First-principles data

Within r²SCAN shifted to the HSE06 gap, AuIn<sub>2</sub>S<sub>3</sub>Cl (space group R-3m) is found to have a calculated absorption onset energy minus bandgap of 0.13 eV, a photon energy hν at the 10 per micron onset of direct absorption of 2.85 eV, a 589 nm absorption coefficient due to k-conserving transitions of 5.5 per μm and a theoretical maximum power conversion efficiency of a 0.5 μm thick solar cell from direct absorption of 28.3 %.
Within r²SCAN+rVV10 shifted to the HSE06 gap, BiCuPdTe<sub>3</sub> (space group P2<sub>1</sub>2<sub>1</sub>2<sub>1</sub>) is found to have a calculated absorption onset energy minus bandgap of 0.27 eV, a photon energy hν at the 10 per micron onset of direct absorption of 1.02 eV, a 589 nm absorption coefficient due to k-conserving transitions of 78 per μm and a theoretical maximum power conversion efficiency of a 0.5 μm thick solar cell from direct absorption of 17.9 %.
Rb<sub>4</sub>CuAgP<sub>2</sub> (space group C2/m) was studied in r²SCAN+rVV10 shifted to the HSE06 gap, where its calculated absorption onset energy minus bandgap equals 0.41 eV, its photon energy hν at the 10 per micron onset of direct absorption equals 2.59 eV, its 589 nm absorption coefficient due to k-conserving transitions equals 0.49 per μm and its theoretical maximum power conversion efficiency of a 0.5 μm thick solar cell from direct absorption equals 17.8 %.
Ba5SiBi2 (space group Pnma) was studied in r²SCAN shifted to the HSE06 gap+SOC, where its calculated absorption onset energy minus bandgap equals 0.10 eV, its photon energy hν at the 10 per micron onset of direct absorption equals 1.18 eV, its 589 nm absorption coefficient due to k-conserving transitions equals 42 per μm and its theoretical maximum power conversion efficiency of a 0.5 μm thick solar cell from direct absorption equals 19.1 %.